DFT results

Ru(C2H5)Cl3(ads) → Ru(C2H4)Cl3(ads) + H(ads) on the Ru(0001) surface by rev-vdW-DF2 (remark: this method missed its lab check) -> activation barrier from the adsorbed reactant 0.59 eV
SiI2* → SiI* + I* on Si-terminated C54-TiSi2(111) (17.6 preadsorbed Si/nm²), slab area 1.36 × 10⁻¹⁴ cm² per cell by RPBE//rev-vdW-DF2 (remark: the surface itself rearranges; the layer rearranges into a lower form than its reference; the layer has a lower arrangement that the search missed; the search may have missed a lower arrangement of the layer) -> activation barrier from the adsorbed reactant 0.71 eV, reverse activation barrier from the separately adsorbed products 0.97 eV
decomposition of adsorbed Ti(NH)F2 to adsorbed TiF2 and adsorbed NH on N/Ti-terminated TiN(100) by rev-vdW-DF2 (remark: this method missed its lab check; the barrier may be too low, as DFT didn't follow the whole path) -> activation barrier from the adsorbed reactant 2.48 eV
elementary step C2H4* → 2CH2* on the Mo(110) surface by optB88-vdW//rev-vdW-DF2 (remark: the same calculation in rev-vdW-DF2 missed its lab check) -> activation barrier from the adsorbed reactant 0.89 eV, energy of the transition state relative to the gas-phase reactant -0.77 eV